{"formula": "Ga2AlSb3", "sg": "P3m1", "xc": "GW (G0W0 from LDA)", "computed smallest direct gap [eV]": 0.891}